Computed values

## alpha-Al2O3 in #167, (Zn_Al + Mg_Al) complex, charge +1, spin 3/2, about C1 symmetry, nucleus: O with 3 Al at 1.88 to 1.99 Å and 1 Zn at 2.07 Å, 4.72 Å from the atom with the most spin
r²SCAN on HSE06 geometries results
remark: in a test radical the isotropic part was over 25% off the all-electron value
Fermi contact hyperfine coupling a_iso of ¹⁷O: -13.0 MHz
anisotropic ¹⁷O hyperfine coupling constant b (A∥ = a + 2b): -12.9 MHz

## baddeleyite-type HfO2, (S_O + Nb_Hf) complex, charge -1, spin 1, on the O site with 3 Hf at a mean 2.08 Å, about C1 symmetry, nucleus: O with 2 Hf at 2.02 to 2.05 Å and 1 Nb at 2.16 Å, 2.16 Å from the atom with the most spin
DD-PBE0 on HSE06 geometries results
Fermi contact hyperfine coupling a_iso of ¹⁷O: 1.86 MHz
anisotropic ¹⁷O hyperfine coupling constant b (A∥ = a + 2b): -1.49 MHz
Voronoi spin population of the atom: 0.059 electrons